formula & space group & functional & result \\
\hline
lanthanum indium germanide (La3InGe2) & Immm, no. 71 & DFT-r2SCAN & electrons per atom (filled shells, In 5p) 1.8; band centre from the Fermi level (filled shells, In 5p) -1.86 eV; electrons per atom (filled shells, Ge 4s) 1.4; band centre from the Fermi level (filled shells, Ge 4s) -7.88 eV; electrons per atom (filled shells, Ge 4p) 2.9; band centre from the Fermi level (filled shells, Ge 4p) -1.59 eV \\
AgPH2Se2 & C2/m & r2SCAN+rVV10 & mean electron mass 0.52 electron masses \\